Computed values

Formula, Space group, Case, Method, Average DOS within approximately ±0.2 eV of the Fermi level [states/eV per atom]
AlIn₂NSb₂, "P3m1, No. 156", P = 4 GPa, r2SCAN-L, 0.172